Task: estimate the HSEsol result for Hg5CrNi2O8 (mercury chromium nickel oxide) (No. 123).
Answer: calculated bandgap 0.00 eV